{"formula": "a-SiO2 (4.1 OH/nm²)", "case": "band of the antisymmetric Si-O stretch of O bonded to two Si (the lower in wavenumber of 2 such; one mode per cell) at the reacting site after the step O-H* + O-SiH3* → (O)2SiH2* + H2 (earlier: SiH3(NiPr2) binds at O-H and loses NiPr2 as HNiPr2), 1.5 nm² supercell", "xc": "r2SCAN+rVV10", "remark": "such values missed their lab check in r2SCAN+rVV10; one small patch, and a learned potential made the glass; the product may have lower forms", "harmonic wavenumber [cm-1]": 1052, "harmonic wavenumber with D in place of H [cm-1]": 1029}
{"formula": "bare CoSi2(111), ending in a Si-Co-Si trilayer", "case": "surface Co atom (bonded to 6 Si, and to N of the adsorbate; 0.5 Å below the adsorbate-free surface's top heavy atom; one of 2 alike) beside reacted NF3 (split into N (on Co and Si) and 3 × F (on Si)), coverage 0.91 per nm²", "xc": "r2SCAN ΔSCF on r2SCAN+rVV10 geometries", "remark": "its lab check passed, but had no case like this; its calibration, in a metal, may not carry over; other products may be lower", "core-level Co 2p3/2 binding energy (from the Fermi level, calibrated to one measured line) [eV]": 778.17}
{"formula": "amorphous silicon oxyfluoride (SiOF) whose F atomic fraction is 7% (represented by Si36F8O68)", "case": "reaction Si-F + HCl → Si-Cl + HF of one molecule with one Si-F bond, at one 1.58 Å bond picked as typical, with the attacked Si bonded to F at 1.58, O at 1.60, O at 1.60 and O at 1.63 Å, and the leaving F to 1 Si, in the product", "xc": "r2SCAN+rVV10", "remark": "the glass is a bond-switching model", "distance from the attacked Si to the molecule's Cl [Å]": 2.01}
{"formula": "Ru (hcp) sigma-7 (21-30)[0001] symmetric tilt boundary containing Ti", "case": "Ru-site substitution, d = 1.1 Å from the GB plane, GB area per solute 0.61 nm²", "xc": "r2SCAN", "remark": "this method missed its lab check", "segregation energy from a substitutional site in bulk Ru (negative if bound) [eV]": -0.41}
{"formula": "Ca-substituted Pbca HfO2 (3.12% of cation sites) carrying both compensating (1.56%) and uncompensated (1.56%) vacancies on the O sublattice", "case": "fully relaxed Hf31CaO62 supercell, one special quasi-random structure", "xc": "r2SCAN", "remark": "not checked against measurements", "energy relative to the polar Pca21 phase [meV per formula unit]": -12.6}
{"formula": "W (110), bare", "case": "HfCl4 adsorbed on a full inhibitor layer of CF3COOH (bound by CF3COOH → C2OF3* + O* + ½ H2; 3.4 per nm²), 1.48 nm² surface unit cell", "xc": "r2SCAN+rVV10", "shortest distance from the molecule's Cl to the surface's W [Å]": 2.59, "shortest distance from the molecule's Hf to an inhibitor's O [Å]": 2.16, "height of the precursor's Hf above the undisturbed layer's top heavy atom [Å]": -0.3, "net Bader charge of the adsorbed molecule [e]": 0.16}
{"formula": "amorphous In-Zn mixed oxide with a molar In-to-Zn ratio of 2:1", "case": "In atom (neighbours O at 2.13, 2.16, 2.18, 2.27, 2.28 and 2.31 Å; nearest metal Zn at 3.08 Å; 5.89 Å from the defect) at an O vacancy (charge +1; the missing O was bonded to 2 In and 1 Zn; nearest metals Zn at 2.0 Å, In at 2.0 Å, In at 2.0 Å, In at 3.6 Å and Zn at 3.6 Å)", "xc": "LAK on r2SCAN geometries", "remark": "not checked against measurements; a learned potential made the glass; the structure isn't a minimum in HSE06; it may ionize in a larger cell; the isotropic part lacks core polarization; this form is never the stable one in HSE06", "isotropic ¹¹⁵In hyperfine coupling [MHz]": 41.5, "principal ¹¹⁵In hyperfine value (smallest in size) [MHz]": 39.6, "principal ¹¹⁵In hyperfine value (middle in size) [MHz]": 39.9, "principal ¹¹⁵In hyperfine value (largest in size) [MHz]": 45.1}
{"formula": "Hdmap adsorbed on Ni(111)", "case": "Hdmap: 1-dimethylamino-2-propanol", "xc": "r2SCAN+rVV10//rev-vdW-DF2", "remark": "the same calculation in rev-vdW-DF2 missed its lab check", "adsorption energy (negative if bound) [eV]": -1.34, "formation energy (against CH4(g), H2O(g), NH3(g) and H2(g)) [eV]": 3.74}
{"formula": "RhSi (rhodium silicide)", "sg": "#62", "case": "Si excess of 0.2 at.%", "xc": "r2SCAN + transition-state theory with r2SCAN vibrations", "remark": "this method missed its lab check on diffusion in compounds; a lower path may exist", "Arrhenius activation energy at 300 °C of the net-transport (not tracer) diffusivity of Rh (along c) [eV]": 2.92, "log10 of the net-transport (not tracer) diffusivity of Rh in cm²/s at 100 °C (along c)": -44.6, "log10 of the net-transport (not tracer) diffusivity of Rh in cm²/s at 300 °C (along c)": -30.8, "log10 of the net-transport (not tracer) diffusivity of Rh in cm²/s at 400 °C (along c)": -27.0, "prefactor of the net-transport (not tracer) diffusivity of Rh (along c) [cm²/s]": 8e-06, "activation volume of the net-transport (not tracer) diffusivity of Rh (along c) [atomic volumes]": 1.20}
{"formula": "OH-terminated amorphous InGaZnO4 (6.9 OH nm⁻²)", "case": "surface O atom (bonded to Ga, and to Hf of the adsorbate; 0.3 Å below the adsorbate-free surface's top heavy atom) beside the adsorbed product of the step O-H* + Hf(NMe2)4 → O-Hf(NMe2)3* + HNMe2, surface coverage 0.86 nm⁻²", "xc": "PBEsol ΔSCF on r2SCAN+rVV10 geometries", "remark": "its lab check passed, but had no case like this; one small patch, and a learned potential made the glass; the surface is metastable, as it has a lower form; the product may have lower forms", "core-level O 1s binding energy (from the vacuum level of the adsorbate-free surface, calibrated to one measured line) [eV]": 534.94, "core-level O 1s binding-energy shift (relative to the substrate's own line) [eV]": 0.30}
{"formula": "reaction Ni(tmeda)Cl2* → NiCl2* + tmeda* on Al/Ni-terminated NiAl(110)", "case": "tmeda: tetramethylethylenediamine", "xc": "harmonic transition-state theory on RPBE//rev-vdW-DF2", "remark": "may be bound too weakly, as this method favours another spin; the path may rise further; only an estimate, as no saddle converged", "log10 of the forward rate constant in s⁻¹ (200 °C)": 7.6, "log10 of the forward rate constant in s⁻¹ (300 °C)": 8.6, "log10 of the forward rate constant in s⁻¹ (400 °C)": 9.3, "log10 of the backward rate constant in s⁻¹ (300 °C, per site at unit coverages)": 4.2, "log10 of the reaction probability per collision from the gas (300 °C)": -7.8}
{"formula": "interstitial Ca in amorphous BN with sp²-hybridized bonding", "case": "cell average, taking the minimum-energy configuration from each cell", "xc": "r2SCAN", "remark": "not checked against measurements; the glass is a bond-switching model; the guest binds to a flaw of the glass in some cells; a charge between them is left out, as it didn't stay on the guest", "transition level above valence band (+2/0) [eV]": 0.87}